[r2SCAN] am-InGaZnO4, O atom (bonded to 2 Ga and 1 Zn; 3.04 Å from the defect) at interstitial H (charge -1; as H on metal; nearest metals Zn at 1.8 Å, In at 2.0 Å, Ga at 2.8 Å, Ga at 3.1 Å and In at 3.2 Å) (remark: such values missed their lab check; a learned potential made the glass; usually not the lowest form at this charge): ¹⁷O NMR quadrupolar coupling parameter C_Q = 5.80 MHz, quadrupolar asymmetry parameter ηQ = 0.89